First-principles data

When SnGe5Si2 (space group P3m1) (P3m1 order with 30% unlike pairs) is calculated with DFT-PBEsol, the computed band gap is 0.00 eV.

When SnSi₅Ge₆ (space group C2, No. 5) is calculated with PET-MAD-S 1.6 (machine-learned potential) (remark: without LO-TO splitting), the highest-frequency Γ mode without LO–TO splitting is 401 1/cm.

When δ-WN (space group P-6m2) (+1.5% uniaxial strain along [11-20]) is calculated with DFT-PBE, the lowest zone-center optical phonon frequency (negative if imaginary) is 441.7 1/cm.

We ran PET-OMAD-S (machine-learned potential) on AgCu₃O₂ (space group Cmce, No. 64) (+1% biaxial strain in the (001) plane) and found that its strain energy is 0.305 meV/atom and its direction-averaged in-plane stress σip (positive for tension) is 0.315 GPa.

When BaSrTe2O6 (space group Pm) is calculated with DFT (LDA), the shortest O nearest-neighbour distance is 1.876 Å and the longest O bond length in the first coordination shell is 1.923 Å.

When MoSSe (space group P-6m2) is calculated with GW (G0W0 from PBE), the computed smallest direct gap is 1.394 eV.

We ran PBE0@PBE on Hf₂SnSiO₈ (space group I4̄m2, No. 119) (+3% biaxial strain in the (100) plane) and found that its computed band gap is 5.49 eV.

We ran MACE-MPA-0 (machine-learned potential) on PtAl₂ (platinum dialuminide) (space group Fm3̄m, No. 225) (on the lattice of PtIn2) and found that its bulk modulus K is 28 GPa.

We ran SevenNet-l3i5 (machine-learned potential) on Sr3TiRuO7 (space group I4mm) (-4.5% biaxial strain in the (110) plane) and found that its strain energy is 46.36 meV/atom and its direction-averaged in-plane stress σip (positive for tension) is -13.09 GPa.

When NbMo (space group I4₁/amd, No. 141) is calculated with MACE-MPA-0 (machine-learned potential), the G_Hill is 74.73 GPa, the Young's modulus (Voigt–Reuss–Hill average) is 203.8 GPa, the maximum phonon frequency at Γ (simulation cell) is 253.7 1/cm, the energy relative to the Cmmm ordering is 10.09 meV/atom, the Poisson's ratio νH in the Hill approximation is 0.363 and the vL (polycrystal) is 6.103 km s⁻¹.

When KCuPbN₂ (space group P4̄m2, No. 115) is calculated with DFT-PBE, the formation energy from the elements is 0.75 eV/atom.

We ran r2SCAN+rVV10 on LaAgO3 (space group P63cm) and found that its atomic volume is 15.2 Å³ per atom.

When PtCo3GeSi3 (space group Pm) (+2.4% biaxial strain in the (001) plane, other dimensions held) is calculated with DFT-r2SCAN, the density of states at the Fermi level is 0.312 states/eV per atom, the strain energy is 19.37 meV/atom and the direction-averaged in-plane stress σip (positive for tension) is 9.657 GPa.

We ran DFT-PBE on Mo₃C₂P (space group R32, No. 155) (-1% biaxial strain in the (0001) plane) and found that its (0001) out-of-plane strain is 0.607 %.

When CaHgH3 (space group R3c) is calculated with DFT-r2SCAN, the electronic density of states near the Fermi level (within about 0.2 eV) is 0.176 states/eV per atom.

We ran DFT-PBE on MgCuZn4O6 (space group P3m1) and found that its highest spin magnetic moment among all atomic sites is 0.307 μ_B.